First-principles data

1. RbScO2 (space group R-3m): an optimally tuned hybrid (PBE-based) tuned share of exact exchange at short range 25.6 %, spread of the Wannier function that it's tuned on 1.26 Å²
2. HgIn4P4S (space group I-4): HSE06 calculated least direct gap 1.01 eV
3. Th3PN3 (space group R3m), temperature: 600, bands: hse06, carriers: holes, doping: 19: perturbation theory (r2SCAN) electronic permittivity, as AMSET was given it 9.3
4. Sn2O3 (ditin trioxide) (space group R-3): r2SCAN with the gap of HSE06, with independent particles film's extinction coefficient k at 365 nm 0.02, film's refractive index n at 365 nm 2.40
5. SrZn2O3 (space group Immm): PBEsol, with HSE06's band energies acoustic phonons' share of the electrons' resistance, to the nearest 5% 0.00 %, momentum relaxation time of electrons 23 fs, electron mobility from full matrix elements, along the best axis 130 cm²/(V s), size of the Seebeck coefficient with 10¹⁸ electrons per cm³, by that model 300 μV/K, electrons' density-of-states mass on HSE06's bands 0.31 mₑ, momentum relaxation time of holes 9 fs
6. ScInS3 (space group Cmc21): phonons at Γ and the response to a field (r2SCAN) static permittivity, as AMSET was given it 11.9, polar phonon's effective energy 40 meV
7. NbSi (space group Cmcm): isotropic Eliashberg theory in r2SCAN superconducting temperature by isotropic Eliashberg theory 5.7 K
8. Li2SrBi2 (space group P4/nmm), (112) face: r2SCAN+rVV10 surface energy 0.61 J/m2
9. Y5Ga3 (space group P6_3/mcm): r²SCAN density 5.11 g/cm³, energy above competing phases 29 meV/atom, cohesive energy 4.24 eV/atom, states at Fermi level 0.90 per eV per atom
10. Pr2Cu2Ge3 (space group Cmcm): r²SCAN volume 19.8 Å³/atom
11. BaCu3O4 (space group Cmmm): r2SCAN+U, quasi-harmonic to first order mean linear thermal expansion at 300 K by r2SCAN+U 11.2 10⁻⁶/K, mean linear thermal expansion from 300 to 1000 K by r2SCAN+U 12.3 10⁻⁶/K, mean Grüneisen parameter at 300 K by r2SCAN+U 0.93, thermal pressure coefficient at 300 K by r2SCAN+U 2.12 MPa/K
12. V3Fe (space group Pm-3n): PBEsol volume 12.1 Å³/atom